First-principles data

1. PbCuH4 [P4/mmm]: DFT-PBEsol heat of formation 0.40 eV atom⁻¹